First-principles data

reaction Ru(tmm)(CO)3* → Ru(tmm)(CO)2* + CO* on Ru(0001) precovered with 10.1 O per nm², 1.59 nm² cell, tmm: trimethylenemethane by RPBE//rev-vdW-DF2 (remark: the clean surface's value is doubtful) → ETS(covered) − ETS(clean), both relative to the gas phase 2.23 eV
dissociation of Mo(N(CH3)2)4* into Mo(CH3NCH2)(N(CH3)2)3* and H* on Mo(110) with 11.4 preadsorbed Si atoms per nm², periodic surface cell of 1.75 square nanometres by r2SCAN+rVV10//rev-vdW-DF2 (remark: the same calculation in rev-vdW-DF2 missed its lab check on clean surfaces' barriers; it binds differently on the clean surface) → ETS(covered) − ETS(clean), both relative to the gas phase 2.82 eV
reaction Ir(MeCp)(cod)* → Ir(cyclo[CCH2CH2CHCHCH2CH2CH])(MeCp)* + H* on Ir(111) precovered with 1.2 (MeCp) per nm², 1.61 nm² cell, cod: 1,5-cyclooctadiene by r2SCAN+rVV10//rev-vdW-DF2 (remark: the same calculation in rev-vdW-DF2 missed its lab check on clean surfaces' barriers; the barrier may be too high, as the path starts above the reactants' lowest state; it binds differently on the clean surface; the clean surface's value is doubtful) → ETS(covered) − ETS(clean), both relative to the gas phase 0.65 eV
NH3* → NH2* + H* on Rh(111) precovered with 7.9 NH/nm², periodic surface cell of 1.01 square nanometres by RPBE//rev-vdW-DF2 (remark: the layer rearranges into a higher form than its reference, and a lower one may exist; it binds differently on the clean surface) → ETS(covered) − ETS(clean), both relative to the gas phase 0.83 eV
CuAl2(001) surface reaction CH3CCHCCH3* → CH3CCHCCH2* + H* (θ phase, Al-terminated slab, 10.9 at./nm² of preadsorbed O), periodic surface cell of 1.46 square nanometres by r2SCAN+rVV10//rev-vdW-DF2 (remark: the same calculation in rev-vdW-DF2 missed its lab check on clean surfaces' barriers; the layer has a lower arrangement that the search missed; the barrier may be too high, as the path starts above the reactants' lowest state; the surface itself rearranges; the layer rearranges into a higher form than its reference, and a lower one may exist; may include a further rebuilding of the surface) → ETS(covered) − ETS(clean), both relative to the gas phase 1.17 eV